Sc4FeZn3 in P4/mmm, No. 123 by r²SCAN => slope of ln(magnetic moment) vs. ln(volume) 1.32, bulk modulus (K) 77.4 GPa
La6IrSe5 in C2/m, No. 12 by r2SCAN+rVV10 => slope of ln(magnetic moment) vs. ln(volume) 9.31, bulk modulus (K) 65.2 GPa
Sr3Ca3Ru4O14 in P1, No. 1 by r²SCAN => slope of ln(magnetic moment) vs. ln(volume) 0.07, bulk modulus (K) 161 GPa
MnRuRhSn in F-43m, No. 216 by r²SCAN => slope of ln(magnetic moment) vs. ln(volume) 0.46, bulk modulus (K) 193 GPa